First-principles data

* AsCoZr [Pnma]: r2SCAN meta-GGA bulk modulus 168 GPa
* Pt8Ta [I4/mmm]: r2SCAN meta-GGA volume 15.4 Å³/atom